formula, space group, method, remark, result
ordered FeHg0.5Cd0.5, Fm-3m, DFT-PBE, not the ground state, formation energy per atom 0.55 eV atom⁻¹
PbSb2O6-type strontium metaantimonate, -, DFT (LDA), -, calculated min. direct gap 2.950 eV